Simulation summary

| formula | space group | system | theory | remark | result |
|---|---|---|---|---|---|
| MoC | P6̄m2, hexagonal | Ga impurity, rich limits set by the pure elements or spontaneous vacancies, ignoring other compounds | optB86b-vdW on r²SCAN geometries | the same calculation in r2SCAN missed its lab check | Mo-rich equilibrium activation enthalpy of diffusion via V_C, with its most stable site as the zero of energy 3.76 eV; C-rich equilibrium activation enthalpy of diffusion via V_C, with its most stable site as the zero of energy 5.11 eV |
| GaAl₃P₄ | P4̄3m, cubic | arsenic interstitial, an ordered alloy | HSE06 hybrid DFT | a lower state may be missing; this method missed its lab check | (+1/-1) thermodynamic transition level above the valence band edge 1.53 eV; (+1/-1) thermodynamic transition level below the conduction band edge 0.78 eV |
| zincblende InAs | F4̄3m, cubic | cadmium incorporated on the indium sublattice, charge -1, no free-carrier scattering, 1e20 defects/cm³ | HSE06 (partly with r²SCAN force constants) + T-matrix and Boltzmann transport | the same calculation in r2SCAN missed its lab check on dopants that give free carriers; the defect's scattering is probably a little low | average rate of phonon scattering by defects at 0.5 THz from bond-stiffness changes alone 0.014 ns⁻¹; average rate of phonon scattering by defects at 1 THz from bond-stiffness changes alone 0.54 ns⁻¹; average rate of phonon scattering by defects at 1.5 THz from bond-stiffness changes alone 23 ns⁻¹; average rate of phonon scattering by defects at 2 THz from bond-stiffness changes alone 17 ns⁻¹ |
| ZnInGaO₄ | R3m, rhombohedral | vacant Ga lattice site, ordered model, charge -3, no free-carrier scattering, 1e20 defects/cm³ | HSE06 (partly with r²SCAN force constants) + T-matrix and Boltzmann transport | the same calculation in r2SCAN missed its lab check on dopants that give free carriers; the defect's scattering is probably a little low; the real, disordered material conducts heat much less well; a lower structure may have been missed; this charge state may not be the stable one | defect contribution to the mean phonon scattering rate at 0.5 THz 0.12 ns⁻¹; defect contribution to the mean phonon scattering rate at 1 THz 1.9 ns⁻¹; defect contribution to the mean phonon scattering rate at 1.5 THz 11 ns⁻¹; defect contribution to the mean phonon scattering rate at 2 THz 55 ns⁻¹ |
| amorphous Ga-Zn oxide (Ga:Zn = 5:1) | - | Ga atom (bonded to 6 O; 3.69 Å from the defect) at interstitial H (charge -1; as a hydroxyl; nearest metals Ga at 2.4 Å, Ga at 2.5 Å, Ga at 2.6 Å, Ga at 3.1 Å and Ga at 3.2 Å) | r2SCAN meta-GGA | such values missed their lab check; a learned potential made the glass; metals trap two of the electrons; includes a lasting rearrangement of the glass | ⁷¹Ga NMR quadrupolar coupling parameter C_Q 19.9 MHz; quadrupolar asymmetry parameter η_Q 0.29 |
| 4H-SiC | P63mc | As on Si's site next to vanadium (V, which isn't a vacancy) on Si's site, on the hexagonal site of Si and the quasi-cubic site of Si, net spin 0 μB at charge +2 and 1 μB at charge +1 | HISS | the pair isn't bound at some charges; such values missed their lab check | photoluminescence linewidth at 0 K for recombination of a conduction-band electron with the defect in charge state +2 0.43 eV |
| a-InGaO (In:Ga = 3:1) | - | O atom (bonded to 3 In and 1 Ga; 3.99 Å from the defect) at interstitial H (charge +1; as a hydroxyl; nearest metals Ga at 2.2 Å, In at 2.6 Å, In at 2.6 Å, In at 2.7 Å and In at 2.7 Å) | HSE06 on r²SCAN geometries | such values missed their lab check; a learned potential made the glass | C_Q (e²qQ/h) of ¹⁷O 2.69 MHz |
| Pb2ZrTiO6 | R3m | Ga on Ti's site, with the pure elements as reservoirs | HSE06 hybrid DFT | a lower state may be missing; a hybrid suits this metal reservoir poorly; not checked against measurements | defect formation energy of the +3 charge state for E_F at the valence band edge 4.90 eV |
| gas-phase insertion MoCp2Cl2 + SiH2 → Mo(SiH2Cl)Cp2Cl | - | - | ωB97M-V//ωB97X-D3(BJ) | this method missed its lab check on transition metals' reaction enthalpies | enthalpy of reaction at 298 K -328.9 kJ/mol; ΔG of reaction at 100 °C and 1 bar -259.5 kJ/mol; ΔG of reaction at 200 °C and 1 bar -240.4 kJ/mol; ΔG of reaction at 300 °C and 1 bar -221.3 kJ/mol; ΔG of reaction at 400 °C and 1 bar -202.3 kJ/mol |
| a-InGaO (In:Ga = 2:1) | - | O atom (bonded to 2 In and 1 Ga; 3.99 Å from the defect) at an O vacancy holding one H (charge +1; as H on metal; the missing O was bonded to 4 In; nearest metals In at 2.2 Å, In at 2.2 Å, In at 2.5 Å, In at 2.6 Å and Ga at 3.6 Å) | HSE06 on r²SCAN geometries | such values missed their lab check; a learned potential made the glass | C_Q (e²qQ/h) of ¹⁷O 6.02 MHz |
| GaAl₇N₈ | Cm, monoclinic | bismuth incorporated on the aluminum sublattice, an ordered alloy, on the 4b site with 4 N neighbours at a mean 1.89 Å | G0W0@r²SCAN + r²SCAN relaxation energies | spin-orbit coupling matters here, and is left out; the host's gap may be too narrow; not converged with the cell's size; not checked against measurements | (+2/+1) thermodynamic transition level above the valence band edge 2.02 eV; (+1/0) thermodynamic transition level above the valence band edge 2.77 eV; (0/-1) thermodynamic transition level above the valence band edge 5.10 eV |
| a-InZnO (In:Zn = 1:3) | - | O atom (bonded to 1 In and 2 Zn; 3.47 Å from the defect) at an O vacancy holding one H (charge -1; as H on metal; the missing O was bonded to 1 In and 3 Zn; nearest metals Zn at 1.5 Å, Zn at 1.9 Å, In at 2.2 Å, Zn at 2.7 Å and Zn at 2.9 Å) | LAK on r²SCAN geometries | such values missed their lab check; a learned potential made the glass; it may ionize in a larger cell; metals trap two of the electrons, and in HSE06 such forms are almost never as stable as charge +1 | C_Q (e²qQ/h) of ¹⁷O 4.06 MHz |
| N vacancy near the heterointerface of Al₀.₅Ga₀.₅N grown pseudomorphically on GaN(0001) | - | 1.6 Å into the GaN from interface 1, the Ga face, (0001), of GaN against Al0.5Ga0.5N, at a site bonded to 4 Ga | TASK | one site in one model; one charge is only metastable; the same calculation in HSE06 missed its lab check | Fermi level position above the GaN VBM where the stable charge state changes between +3 and +1 -0.07 eV; Fermi level position above the GaN VBM where the stable charge state changes between +2 and +1 -0.14 eV |
| wurtzite AlN | - | tungsten incorporated on the aluminum sublattice, charge 0, spin 3/2, about Cs symmetry, nucleus: Al with 4 N at 1.88 to 1.90 Å, 3.2 Å from the atom with the most spin | r²SCAN on HSE06 geometries | the ground state is unsure | aluminum-27 nuclear quadrupole coupling eQV_zz/h -0.90 MHz; ∫(ρ↑ − ρ↓) dV over the atom's Voronoi cell 0.010 electrons |
| SiBr₃N(CH₃)₂ surface species on C54-TiSi₂(131) with Si and Ti in the outermost layer (axis lengths a < b < c) | - | - | rev-vdW-DF2 | this method missed its lab check on binding energies; some starts fell apart, so it may be short-lived | harmonic-oscillator adsorption free energy at 10 Pa, 200 °C 0.04 eV; harmonic-oscillator adsorption free energy at 10 Pa, 300 °C 0.32 eV; harmonic-oscillator adsorption free energy at 10 Pa, 400 °C 0.60 eV |
| ZB GaAs | - | titanium incorporated on the gallium sublattice, charge -1, 2 unpaired electrons, no free-carrier scattering, 1e20 defects/cm³ | HSE06 (partly with r²SCAN force constants) + T-matrix and Boltzmann transport | the same calculation in r2SCAN missed its lab check on dopants that give free carriers; the defect's scattering is probably a little low; leaves out scattering by the defect's spin or reorientation; from a small supercell, whose images affect the defect strongly | decrease in the lattice contribution to the thermal conductivity at 300 K 33 %; 300 K thermal resistivity rise due to defects 11 m K/kW |
| the reaction SiH2I2* → SiH2I* + I* on Si-terminated tetragonal MoSi2(112) precovered with 1.8 C6H6 per nm² | - | 1.65 nm² cell | RPBE//rev-vdW-DF2 | not checked against measurements; an adsorbed state may be short-lived | energy change of the surface reaction, each species adsorbed on its own -1.02 eV |
| BPSG oxide with atomic ratios B/Si = 3/14 and P/Si = 2/14 (simulation cell Si₂₈B₆P₄O₇₅) | - | one NH3 molecule, at one cell's bottleneck, in a ring of 9 Si, 1 B, 2 P and 12 O atoms, centred 2.25 Å from the nearest atom of the undisturbed glass, closest contact H to O 2.10 Å, at the transition state | r²SCAN+rVV10 | the glass is a bond-switching model; the barrier is only a lower bound for its path; a lower path may be missing | 7th highest harmonic frequency of the guest (host atoms fixed) 450 cm-1; 8th highest harmonic frequency of the guest (host atoms fixed) 270 cm-1; 9th highest harmonic frequency of the guest (host atoms fixed) 250 cm-1; 10th highest harmonic frequency of the guest (host atoms fixed) 180 cm-1; 11th highest harmonic frequency of the guest (host atoms fixed) 160 cm-1 |
| Ru at the Σ5 (210)[001] symmetric tilt grain boundary in fcc Ir | - | substituting for Ir 1.2 Å from the boundary plane, one solute atom per 0.83 nm² | r2SCAN meta-GGA | this method missed its lab check | solute segregation energy, referenced to a substitutional site in bulk Ir (negative values favour segregation) 0.09 eV |
| the reaction TiCl* → Ti* + Cl* on Al-terminated Al3Ti(110) precovered with 5.7 Al(CH3) per nm² | - | 1.4 nm² cell | rev-vdW-DF2 | this method missed its lab check on clean surfaces' barriers; the layer has a lower arrangement that the search missed; the search may have missed a lower arrangement of the layer; no saddle, and the path may rise further | E_a along the proposed path (from the adsorbed reactant) 1.00 eV |
| HfO₂ | Pca2₁, orthorhombic | yttrium–tantalum defect pair (Y_Hf–Ta_Hf), in its lowest form at each charge | HSE06 hybrid DFT | the supercell may bias an open shell's anisotropy; not checked against measurements | ΔE_form at ε_vol = -1.5% (hydrostatic), q = +1, E_F at VBM 82 meV; ΔE_form at ε_vol = +1.5% (hydrostatic), q = +1, E_F at VBM -90 meV; formation energy at -2% (001) biaxial strain relative to the unstrained crystal, charge state +1, Fermi level at the valence band maximum 125 meV; formation energy at +2% (001) biaxial strain relative to the unstrained crystal, charge state +1, Fermi level at the valence band maximum -152 meV; formation energy change ΔE_form at the VBM for defect charge +1 (uniaxial stress ∥ [100], -1% strain) -1 meV; formation energy change ΔE_form at the VBM for defect charge +1 (uniaxial stress ∥ [100], +1% strain) -10 meV |
| substitutional Mg at a site 2.3 Å below the Ru(101̄1) surface | - | - | RPBE on rescaled rev-vdW-DF2 geometries | the same calculation in rev-vdW-DF2 missed its lab check on pure metals | E_f(Mg_Ru) with respect to solid Mg and Ru 0.70 eV; segregation energy relative to the equivalent site 4.4 Å below the surface (negative if this site is favored) 0.12 eV |
| bare tetragonal SrTiO3(001), SrO-ended | - | ordered monolayer of the amine C6H7N (R-NH2 → RNH2*, R = phenyl), 3.3 molecules per nm², 1 per cell | BEEF-vdW on rev-vdW-DF2 geometries | this kind of calculation missed its lab check; such changes were mostly too negative | ΔΦ (vacuum level shift, no band bending) 0.26 eV |
| wurtzite BeO | P63mc | vacancy of O, net spin 0 μB at charge 0 and 1 μB at charge -1 | HSE06 hybrid DFT | one charge is never the lowest (negative U) | ΔQ (0/-1) 1.36 amu^½ Å; largest atom displacement on changing charge state, 0/-1 0.20 Å |
| interstitial O near the interface of SiO2 on 4H-SiC(11-20) | - | 7.4 Å into the 4H-SiC from interface 2, bonded to 1 C + 1 Si at charge 0, bonded to 4 Si at charge -2 | r2SCAN meta-GGA | one site in one model; one charge is only metastable; the same calculation in HSE06 missed its lab check | ε(0/-1) − E_VBM, 4H-SiC 3.02 eV |
| reaction Ru(acac)2(CO)2* → Ru(acac)(CO)2* + acac* on Al-terminated RuAl(100) precovered with 1.9 acac per nm² | - | 1.61 nm² cell, acac: acetylacetonate | r²SCAN+rVV10//rev-vdW-DF2 | the same calculation in rev-vdW-DF2 missed its lab check on clean surfaces' barriers; the barrier may be far too high, as the path may not begin at the reactant's lowest pose; any barrier to entering the layer is left out | transition-state energy relative to the gas-phase reactant -2.48 eV |
| superlattice of alternating (110) layers of rock-salt MgO and ZnO | - | 2 and 2 cation planes in turn, stress-free, space group Pmmn | r²SCAN+rVV10 | not checked against measurements | fractional contribution of oxygen to the valence band edge 0.72; fractional contribution of zinc to the valence band edge 0.28; oxygen character of the conduction-band-edge states 0.44; zinc character of the conduction-band-edge states 0.43; magnesium character of the conduction-band-edge states 0.12 |
| interstitial B at the coincidence interface of B20 CoSi(001) with Ta-terminated WC-type TaN(0001) | - | one solute atom per 1.54 nm², matched at 8:21 surface cells, rotated by 0°, TaN strained by -0.5% and -1.5% | r2SCAN meta-GGA | not checked against measurements; an idealized interface, with no sites tried inside the TaN; r2SCAN probably overstates its magnetism; the host has moments that may be an artifact; the interface was relaxed in a higher electronic state; the conductor would break within itself first | free surface segregation energy, bulk CoSi interstitial site → CoSi fracture surface (negative when surface-bound) -2.06 eV |
| GaP:Si (F-43m, N_Si = 7.7×10²⁰ cm⁻³, 3.12% of Ga sites) | - | periodic array of neutral dopants, at the undoped r2SCAN lattice, no spin-orbit coupling | TASK on r²SCAN geometries | the same calculation in HSE06 missed its lab check | computed E_g(charged) − E_g(neutral) for the undoped host with as many extra electrons in jellium -0.023 eV |
| Si(100)-(2×1), with one F on each dimer atom | - | etch step (*Si)2(*SiF)SiF + F2(g) → (*Si)(*SiF)SiF2 + *SiF (F2 breaking the Si-Si back bond; biaxially strained by -2%), 1.14 nm² cell | RPBE//r²SCAN+rVV10 | not checked against measurements | product energy relative to the separated reactants -6.00 eV |
| clean bixbyite Y₂O₃(111) surface | - | F atom (in C5HF6O2; bonded to C; one of 5 alike) of reacted hexafluoroacetylacetone (enol) (split into C5HF6O2 (on Y) and H (on O)), coverage 0.52 per nm² | r²SCAN on r²SCAN+rVV10 geometries | other products may be lower | F Bader charge (ground state) -0.66 e; final-state Bader charge of F, including the core-hole charge 0.07 e; Bader electron gain ΔN of the adsorbate in response to core ionization (overestimates the transferred charge) 0.12; difference between the highest and lowest initial-state F 1s shifts of like atoms 0.08 eV |
| gas-phase conversion of RhCl₃ to Rh(CH₃S)Cl₂ via protonolysis by CH₃SH with release of HCl | - | - | ωB97M-V//ωB97X-D3(BJ) | this method missed its lab check on transition metals' reaction enthalpies; a ground state's spin is unsure | enthalpy of reaction at 298 K -74.9 kJ/mol; ΔG of reaction at 100 °C and 1 bar -74.4 kJ/mol; ΔG of reaction at 200 °C and 1 bar -74.2 kJ/mol; ΔG of reaction at 300 °C and 1 bar -74.1 kJ/mol; ΔG of reaction at 400 °C and 1 bar -74.1 kJ/mol |